When the reaction Hf(NH3)* + 4 F* → Hf vacancy + HfF4(NH3)(g) at a top Hf atom (originally bonded to 5 F and 1 O) on amorphous HfO₂ surface with an F coverage of 6.7 nm⁻² (1.19 nm² supercell) is calculated with HSE06-D3(BJ)//r2SCAN+rVV10 (remark: not checked against measurements; a state may be metastable; one patch of a glass that a learned potential made; the surface is metastable, as it has a lower form), the desorption energy of the etch product is 4.35 eV.
We ran HSE06-D3(BJ)//r2SCAN+rVV10 on the reaction HfBr3* + F* → HfFBr3(g) at the added Hf atom (originally bonded to 6 F) on HfF₄(100) with a single HfF₄ unit added (1.52 nm² supercell) (remark: not checked against measurements) and found that its desorption energy of the etch product is 1.63 eV.
We ran ωB97M-V//r2SCAN+rVV10 on the reaction Al(dmae)* + 2 F* → Al vacancy + AlF2(dmae)(g) (dmae = 2-dimethylaminoethoxide) at a top Al atom (originally bonded to 3 O and 3 F) on surface-fluorinated α-Al₂O₃(0001), 15.3 F nm⁻² (1.37 nm² supercell) (remark: not checked against measurements) and found that its desorption energy of the etch product is 3.83 eV.
When the reaction AlH2* + F* → Al vacancy + AlH2F(g) at a top Al atom (originally bonded to 5 F) on α-AlF₃(011̄2) at its fivefold-coordinated site (1.92 nm² supercell) is calculated with HSE06-D3(BJ)//r2SCAN+rVV10 (remark: not checked against measurements), the desorption energy of the etch product is 4.18 eV.
We ran RPBE//r2SCAN+rVV10 on the reaction Zr(C2H5)3* + F* → Zr vacancy + ZrF(C2H5)3(g) at a top Zr atom (originally bonded to 6 F) on (100)-oriented β-ZrF₄ surface (1.54 nm² supercell) (remark: not checked against measurements) and found that its desorption energy of the etch product is -0.57 eV.